Calculated properties

With r2SCAN+rVV10, we obtain for a substitutional bismuth impurity at the iron site (next to 8 Fe) in Fe3Si in Fm-3m, #225 (on 1 of 24 sublattice sites) an electronic DOS in a window of about ±0.4 eV centered on the Fermi energy of 0.757 states/eV per atom, a spin polarization around the Fermi energy of -45.45 %, a net spin magnetic moment per cell of 50.54 μ_B and a maximum spin magnetic moment on a single atom of 2.754 μ_B.
With SCAN+rVV10, we obtain for SrLa2Bi9 in P4/mmm an electronic DOS in a window of about ±0.4 eV centered on the Fermi energy of 0.514 states/eV per atom.
Calculations on GeNi5S2 in I4/mmm, #139 with LDA yield an electronic DOS in a window of about ±0.4 eV centered on the Fermi energy of 0.593 states/eV per atom.
With r2SCAN, we obtain for a substitutional europium impurity at the barium site in BaFeNiP2 in Imm2, #44 (on 1 of 6 sublattice sites) an electronic DOS in a window of about ±0.4 eV centered on the Fermi energy of 0.592 states/eV per atom, a spin polarization around the Fermi energy of 13.72 %, a net spin magnetic moment per cell of 6.944 μ_B and a maximum spin magnetic moment on a single atom of 6.898 μ_B.
With HSE06, we obtain for a neutral titanium antisite on the nickel site in NiSi4Ti in C2/m, #12 (36-atom simulation cell) an electronic DOS in a window of about ±0.4 eV centered on the Fermi energy of 0.253 states/eV per atom.
With r2SCAN, we obtain for a substitutional rubidium impurity at the potassium site in CrKNa2O4 in I-42m, #121 (on 1 of 4 sublattice sites) an electronic DOS in a window of about ±0.4 eV centered on the Fermi energy of 0.218 states/eV per atom, a spin polarization around the Fermi energy of 99.90 %, a net spin magnetic moment per cell of 4 μ_B and a maximum spin magnetic moment on a single atom of 0.827 μ_B.
Calculations on a neutral molybdenum monovacancy (site 3 of 3) in Mo5N6W in R32, #155 (48-atom simulation cell) with TASK yield an electronic DOS in a window of about ±0.4 eV centered on the Fermi energy of 0.465 states/eV per atom.
With HSE06, we obtain for Ruddlesden–Popper NaO4PrTi an electronic DOS in a window of about ±0.4 eV centered on the Fermi energy of 0.296 states/eV per atom, a spin polarization around the Fermi energy of 99.97 % and a maximum spin magnetic moment on a single atom of 1.860 μ_B.
With PBEsol, we obtain for MnNi4Pt in P2/m, #10 an electronic DOS in a window of about ±0.4 eV centered on the Fermi energy of 1.215 states/eV per atom, a spin polarization around the Fermi energy of -20.33 %, a shear modulus (VRH average) of 107.1 GPa, an aggregate Young's modulus Y (VRH) of 276.6 GPa, a maximum spin magnetic moment on a single atom of 3.250 μ_B and a Poisson's ratio νH in the Hill approximation of 0.292.
Calculations on a neutral nitrogen monovacancy in CMo2N2Ta in P-6m2, #187 (24-atom simulation cell) with HSE06 yield an electronic DOS in a window of about ±0.4 eV centered on the Fermi energy of 0.295 states/eV per atom.
Calculations on a neutral Pd vacancy (site 4 of 4) in V2Pd9Bi in P4/mmm (24-atom cell) with AM05 yield an electronic DOS in a window of about ±0.4 eV centered on the Fermi energy of 0.967 states/eV per atom, a spin polarization around the Fermi energy of 57.82 %, a net spin magnetic moment per cell of 5.848 μ_B and a maximum spin magnetic moment on a single atom of 1.504 μ_B.
Calculations on Hf8Si in I4/mmm, #139 with OFR2 yield an electronic DOS in a window of about ±0.4 eV centered on the Fermi energy of 1.007 states/eV per atom.
Calculations on ordered MoP1.5As0.5 in Cm, #8 with PBEsol yield an electronic DOS in a window of about ±0.4 eV centered on the Fermi energy of 0.189 states/eV per atom.
Calculations on Ge2PtTi6 in P-62m, #189 with r2SCAN yield an electronic DOS in a window of about ±0.4 eV centered on the Fermi energy of 0.941 states/eV per atom.
With r2SCAN+D3(BJ), we obtain for a neutral Se vacancy (site 1 of 4) in MoVS2Se2 in Pm (24-atom cell) an electronic DOS in a window of about ±0.4 eV centered on the Fermi energy of 0.208 states/eV per atom, a spin polarization around the Fermi energy of 11.48 %, a net spin magnetic moment per cell of 1.821 μ_B and a maximum spin magnetic moment on a single atom of 0.691 μ_B.
With HSE06, we obtain for a substitutional mercury impurity at the aluminum site (4-fold site) in Al3La2Pt4Sc in C222, #21 (on 1 of 9 sublattice sites) an electronic DOS in a window of about ±0.4 eV centered on the Fermi energy of 0.569 states/eV per atom.
With r2SCAN, we obtain for V substituting for Si in TaSi2 in P3212 (1 in 18) an electronic DOS in a window of about ±0.4 eV centered on the Fermi energy of 0.325 states/eV per atom.
With LDA, we obtain for Sc4Ru3Pd in P4/mmm an electronic DOS in a window of about ±0.4 eV centered on the Fermi energy of 0.624 states/eV per atom.
With LDA, we obtain for a neutral Ni vacancy (site 2 of 4) in Ca3LaNi8 in R3m (36-atom cell) an electronic DOS in a window of about ±0.4 eV centered on the Fermi energy of 0.788 states/eV per atom.
Calculations on K substituting for Sr in Sr2AuZn4Ge3 in C222 (1 in 6) with HSE06 yield an electronic DOS in a window of about ±0.4 eV centered on the Fermi energy of 0.252 states/eV per atom.
Calculations on ordered Ba0.25Sr0.75RhCoSn2 in I4mm, #107 with r2SCAN+rVV10 yield an electronic DOS in a window of about ±0.4 eV centered on the Fermi energy of 0.727 states/eV per atom and a mixing enthalpy with respect to P4/nmm BaRhCoSn2 and P4/nmm SrRhCoSn2 of 1.726 meV per atom.
Calculations on AuMn4Rh3Sb4 in P-43m, #215 with BEEF-vdW yield an electronic DOS in a window of about ±0.4 eV centered on the Fermi energy of 0.544 states/eV per atom, a spin polarization around the Fermi energy of 14.99 %, a maximum spin magnetic moment on a single atom of 3.826 μ_B, a magnetocrystalline anisotropy energy E_MCA (positive favors an easy axis) of 0.000 meV per atom, a MCA energy density (+ easy axis, − easy plane) of 0.000 MJ/m³ and an orbital part of the moment on the most strongly magnetic element of 0.026 μ_B.
With LDA, we obtain for a neutral scandium monovacancy (13-fold site) in Mg3RhSc4 in P4/mmm, #123 (32-atom simulation cell) an electronic DOS in a window of about ±0.4 eV centered on the Fermi energy of 0.988 states/eV per atom.
Calculations on Co substituting for Ru in CaRu2Ga3 in Cmcm (1 in 8) with PBEsol yield an electronic DOS in a window of about ±0.4 eV centered on the Fermi energy of 0.593 states/eV per atom.